DFT results

| Formula | Symmetry | Case | measured | Theory | Result |
|---|---|---|---|---|---|
| ordered Mg<sub>0.5</sub>Hg<sub>0.25</sub>Zn<sub>0.25</sub>S | R3m | R3m site ordering, fraction of unlike pairs = 30% | - | HSE06 | density 4.039 g/cc; ⟨d<sub>NN</sub>⟩ 2.428 angstrom; a-axis lattice constant 4.004 angstrom; unit-cell edge length c 78.69 angstrom |
| Ga5Al3NSb7 | Pmm2 | - | - | r2SCAN | density 5.125 g/cc; ⟨d<sub>NN</sub>⟩ 2.480 angstrom; a-axis lattice constant 4.204 angstrom; lattice parameter b 8.505 angstrom; unit-cell edge length c 11.74 angstrom; mean N-site bond distance (CN = 4) 2.155 angstrom |
| WGa<sub>8</sub> | I4/mmm | - | - | r2SCAN | density 8.324 g/cc; ⟨d<sub>NN</sub>⟩ 2.742 angstrom; a-axis lattice constant 9.022 angstrom; unit-cell edge length c 3.635 angstrom; mean Ga-site bond distance (CN = 12) 2.877 angstrom |
| Ag<sub>2</sub>O | Imma | - | Ag2O (cubic, Pn-3m): density = 7.22 g/cm³ (298 K) | r2SCAN | density 7.792 g/cc; ⟨d<sub>NN</sub>⟩ 2.141 angstrom; a-axis lattice constant 7.293 angstrom; lattice parameter b 8.484 angstrom; unit-cell edge length c 3.193 angstrom; mean Ag-site bond distance (CN = 2) 2.142 angstrom |
| Ba<sub>2</sub>PdF<sub>6</sub> | I4/mmm | - | - | r2SCAN | density 5.801 g/cc; ⟨d<sub>NN</sub>⟩ 2.314 angstrom; a-axis lattice constant 4.362 angstrom; unit-cell edge length c 14.90 angstrom; mean Pd-site bond distance (CN = 6) 2.121 angstrom |
| ZrTa4 | Fmmm | - | - | r2SCAN | density 14.31 g/cc; ⟨d<sub>NN</sub>⟩ 2.838 angstrom; a-axis lattice constant 3.335 angstrom; lattice parameter b 4.736 angstrom; unit-cell edge length c 23.95 angstrom; mean Zr-site bond distance (CN = 8) 2.972 angstrom |
| ordered Hf<sub>0.5</sub>Zr<sub>1.5</sub>PbAs | P-3m1 | P-3m1 site ordering, fraction of unlike pairs = 17% | - | r2SCAN | density 9.269 g/cc; ⟨d<sub>NN</sub>⟩ 2.756 angstrom; a-axis lattice constant 3.841 angstrom; unit-cell edge length c 28.50 angstrom |
| GdInCl6 | C2/c | - | - | rev-vdW-DF2 | density 3.529 g/cc; ⟨d<sub>NN</sub>⟩ 2.593 angstrom; a-axis lattice constant 12.05 angstrom; lattice parameter b 11.62 angstrom; unit-cell edge length c 6.621 angstrom; lattice parameter β (conventional cell) 100.3 degrees |
| BaRu<sub>2</sub>Sb<sub>2</sub> | I4/mmm | - | - | r2SCAN | density 7.859 g/cc; ⟨d<sub>NN</sub>⟩ 2.791 angstrom; a-axis lattice constant 4.465 angstrom; unit-cell edge length c 12.36 angstrom; mean Ru-site bond distance (CN = 4) 2.580 angstrom |
| Cu<sub>2</sub>SiS<sub>2</sub>Te | Imm2 | - | - | r2SCAN | density 4.774 g/cc; ⟨d<sub>NN</sub>⟩ 2.256 angstrom; a-axis lattice constant 3.885 angstrom; lattice parameter b 11.23 angstrom; unit-cell edge length c 5.530 angstrom; mean Si-site bond distance (CN = 2) 2.125 angstrom |
| Ru3NiAl4 | Cmmm | - | - | r2SCAN | density 7.539 g/cc; ⟨d<sub>NN</sub>⟩ 2.539 angstrom; a-axis lattice constant 5.873 angstrom; lattice parameter b 11.74 angstrom; unit-cell edge length c 3.001 angstrom; mean Ni-site bond distance (CN = 8) 2.574 angstrom |
| RuPt<sub>2</sub>Ni<sub>2</sub>Ga<sub>5</sub> | P4mm | - | - | PBEsol | density 11.95 g/cc; ⟨d<sub>NN</sub>⟩ 2.554 angstrom; a-axis lattice constant 3.035 angstrom; unit-cell edge length c 14.45 angstrom; mean Ga-site bond distance (CN = 14) 2.759 angstrom |
| VTi<sub>2</sub>Si<sub>2</sub>C<sub>5</sub> | P3m1 | - | - | r2SCAN | density 3.739 g/cc; ⟨d<sub>NN</sub>⟩ 1.933 angstrom; a-axis lattice constant 3.189 angstrom; unit-cell edge length c 13.25 angstrom; mean V-site bond distance (CN = 4) 1.958 angstrom |
| CrS<sub>2</sub> | Fmm2 | - | - | r²SCAN+D3(BJ) | density 3.946 g/cc; ⟨d<sub>NN</sub>⟩ 2.274 angstrom; a-axis lattice constant 3.037 angstrom; lattice parameter b 12.28 angstrom; unit-cell edge length c 5.239 angstrom; mean Cr-site bond distance (CN = 6) 2.276 angstrom |
| W2Fe6SiGe3 | I4mm | - | - | r2SCAN | density 11.19 g/cc; ⟨d<sub>NN</sub>⟩ 2.431 angstrom; a-axis lattice constant 3.929 angstrom; unit-cell edge length c 18.24 angstrom; mean distance between the Fe site and its first-shell neighbors 2.606 angstrom |
| Ag<sub>2</sub>LaRh | Cmcm | - | - | PBEsol | density 9.284 g/cc; ⟨d<sub>NN</sub>⟩ 2.651 angstrom; a-axis lattice constant 4.472 angstrom; lattice parameter b 9.553 angstrom; unit-cell edge length c 7.662 angstrom; mean Ag-site bond distance (CN = 12) 3.074 angstrom |
| V<sub>5</sub>CrFe<sub>4</sub> | P4/mmm | - | - | PBEsol | density 7.664 g/cc; ⟨d<sub>NN</sub>⟩ 2.452 angstrom; a-axis lattice constant 2.850 angstrom; unit-cell edge length c 14.14 angstrom; mean Cr-site bond distance (CN = 8) 2.455 angstrom |
| Br | Immm | - | Br2 (solid, Cmce): density = 4.05 g/cm³ (solid) | rVV10 | density 4.433 g/cc; ⟨d<sub>NN</sub>⟩ 2.685 angstrom; a-axis lattice constant 2.685 angstrom; lattice parameter b 3.221 angstrom; unit-cell edge length c 6.922 angstrom; d<sub>min</sub>(Br–any atom) 2.685 angstrom |
| LaLuCl2Br4 | C2 | - | - | HSE06+D3 | density 3.940 g/cc; ⟨d<sub>NN</sub>⟩ 2.703 angstrom; a-axis lattice constant 7.364 angstrom; lattice parameter b 12.39 angstrom; unit-cell edge length c 6.932 angstrom; lattice parameter β (conventional cell) 110.2 degrees |
| NbV3Ge8 | Immm | - | - | r2SCAN | density 7.651 g/cc; ⟨d<sub>NN</sub>⟩ 2.658 angstrom; a-axis lattice constant 4.663 angstrom; lattice parameter b 8.266 angstrom; unit-cell edge length c 9.312 angstrom; mean Nb-site bond distance (CN = 10) 2.734 angstrom |
| Ag<sub>3</sub>CuY<sub>4</sub>Te<sub>8</sub> | P-4 | - | - | r2SCAN | density 5.075 g/cc; ⟨d<sub>NN</sub>⟩ 2.795 angstrom; a-axis lattice constant 6.535 angstrom; unit-cell edge length c 13.51 angstrom; mean Y-site bond distance (CN = 4) 2.952 angstrom |
| MgGeS3 | Pnma | - | - | r2SCAN | density 3.509 g/cc; ⟨d<sub>NN</sub>⟩ 2.432 angstrom; a-axis lattice constant 6.422 angstrom; lattice parameter b 9.249 angstrom; unit-cell edge length c 6.155 angstrom; mean distance between the S site and its first-shell neighbors 2.486 angstrom |
| Cd<sub>6</sub>S<sub>5</sub>Te | R3 | - | - | r2SCAN | density 4.951 g/cc; ⟨d<sub>NN</sub>⟩ 2.570 angstrom; a-axis lattice constant 7.346 angstrom; unit-cell edge length c 20.72 angstrom; mean Cd-site bond distance (CN = 4) 2.599 angstrom |
| SrHfSe<sub>3</sub> | I4/mcm | - | - | HSE06 | density 6.279 g/cc; ⟨d<sub>NN</sub>⟩ 2.735 angstrom; a-axis lattice constant 7.094 angstrom; unit-cell edge length c 10.57 angstrom; mean Se-site bond distance (CN = 2) 2.627 angstrom |